Computed values

Task: estimate the r²SCAN+rVV10 result for SrMg2Bi2(0001) on a calcium bromide (110) substrate.
Answer: interfacial work of separation 0.261 J/m², shortest nearest-neighbor distance across the interface 2.70 angstrom and interface dipole potential step ΔV 0.283 eV

Task: estimate the r²SCAN+rVV10 result for zinc selenide (100) on a SrZnF4(001) substrate.
Answer: interfacial work of separation 0.841 J/m², shortest nearest-neighbor distance across the interface 2.11 angstrom and interface dipole potential step ΔV 1.33 eV

Task: estimate the r²SCAN+rVV10 result for I-42d CuBS2(110) on I-42d CuInSe2(110).
Answer: interfacial work of separation 0.328 J/m², shortest nearest-neighbor distance across the interface 2.54 angstrom and interface dipole potential step ΔV -0.412 eV

Q: What does r²SCAN+rVV10 give for gold(111) on a lithium triborate (100) substrate (remark: this method failed a lab check: work of separation)?
A: The interfacial work of separation is 0.365 J/m².

Q: What does r²SCAN+rVV10 give for LaRu2(110) on a lanthanum zirconate (110) substrate (remark: this method failed a lab check: work of separation)?
A: The interfacial work of separation is 1.34 J/m².

Task: estimate the r²SCAN+rVV10 result for CuAl(11-2) on a scandium oxysulfide (0001) substrate (remark: this method failed a lab check: work of separation).
Answer: interfacial work of separation 0.981 J/m²

Q: What does r²SCAN+rVV10 give for scandium trialuminide (111) on a B13C2(0001) substrate?
A: The interfacial work of separation is 3.68 J/m², the shortest nearest-neighbor distance across the interface is 2.16 angstrom and the contact potential difference is -0.878 eV.

Task: estimate the r²SCAN+rVV10 result for aluminum(111) on a tantalum disulfide (0001) substrate.
Answer: interfacial work of separation 1.12 J/m², shortest nearest-neighbor distance across the interface 2.48 angstrom and contact potential difference -1.92 eV

Q: What does r²SCAN+rVV10 give for dicalcium stannide (100) on a calcium oxide (100) substrate?
A: The interfacial work of separation is 0.778 J/m², the shortest nearest-neighbor distance across the interface is 2.31 angstrom and the interface dipole potential step ΔV is 1.21 eV.

Q: What does r²SCAN+rVV10 give for niobium pentoxide (001) on a copper indium diselenide (110) substrate, fit 2?
A: The interfacial work of separation is 0.410 J/m², the shortest nearest-neighbor distance across the interface is 2.19 angstrom and the interface dipole potential step ΔV is 0.608 eV.

Q: What does r²SCAN+rVV10 give for P-4m2 Ga2AsP(100) [zincblende (110)] on C2/m Al2O3(100)?
A: The interfacial work of separation is 0.313 J/m², the shortest nearest-neighbor distance across the interface is 2.08 angstrom and the interface dipole potential step ΔV is 0.247 eV.

Task: estimate the r²SCAN+rVV10 result for Cu(111) on Sr-ended SrSnO3(010) (orthorhombic perovskite structure) (remark: this method failed a lab check: a work of adhesion's change between two substrates).
Answer: interfacial work of separation 0.820 J/m², work of adhesion (limited to the metal's work of cohesion) 0.821 J/m² and Young's contact angle 124 degrees